DFT results

r²SCAN gives YbCu$_4$Ga$_8$ in I4/mmm (remark: metallic, and in good metals electrons carry most of the heat) a ratio of bulk modulus to shear modulus of 2.47, a speed of sound (longitudinal) of 4.23 km s⁻¹, a transverse elastic wave velocity v$_t$ of 2.17 km s⁻¹, a mean sound speed of 2.43 km s⁻¹, a Debye temp. of 292 K and a minimum lattice thermal conductivity κ$_{min}$ of 0.78 W/(m K).